First-principles data

MACE-MPA-0+D3(BJ) (machine-learned potential) run on AlSb in F-43m, (110) surface, 6.5 Å film finished: specific surface energy = 0.69 J/m^2
DFT-PBE run on pilsenite (Bi4Te3) in No. 166, (11-20) face, t_film = 4.4 Å finished: specific surface energy = 0.25 J/m^2
r2SCAN+rVV10 run on wulfenite (PbMoO4) in No. 88, (001) face, t_film = 6.2 Å finished: specific surface energy = 0.43 J/m^2
DFT-PBE run on Sn2Ge2C in Cm, (010) surface, 5.9 Å film finished: specific surface energy = 0.28 J/m^2
DFT (LDA) run on As1 Ga1 Ni2 in No. 31, (100) face, t_film = 6.9 Å finished: specific surface energy = 1.70 J/m^2
DFT-PBEsol run on Ba1 F4 Zn1 in No. 36, (010) face, t_film = 21.8 Å finished: specific surface energy = 0.29 J/m^2
DFT (LDA) run on face-centered cubic Ru, (111) face, t_film = 8.8 Å (remark: doubtful: it includes the strain energy of another functional's geometry) finished: specific surface energy = 2.99 J/m^2
SevenNet-l3i5 (machine-learned potential) run on As2 Ba1 Cu1 Ni1 in No. 119, (100) face, t_film = 6.3 Å finished: specific surface energy = 0.52 J/m^2
rev-vdW-DF2 run on O3 Sc2 in No. 12, (100) face, t_film = 22.5 Å (remark: doubtful: it includes the strain energy of another functional's geometry) finished: specific surface energy = 1.18 J/m^2
DFT-PBE run on TiSi2-type TiGe2, (100) face, t_film = 6.3 Å finished: specific surface energy = 1.53 J/m^2
DFT-PBE run on rocksalt NaCl in No. 225, (001) face, t_film = 5.6 Å (remark: doubtful: it includes the strain energy of another functional's geometry) finished: specific surface energy = 0.12 J/m^2 [measured: surface energy = 0.3 J/m² ((001) face, extrapolated to 0 K, cleavage or contact angle)]
PET-OMat-S (machine-learned potential) run on MnS2 in Pa-3, (001) surface, 8.3 Å film finished: specific surface energy = 0.92 J/m^2